Calculated properties

## BaMg2Sn2 (P4/nmm)
r²SCAN results
computed electronic band gap: 0.00 eV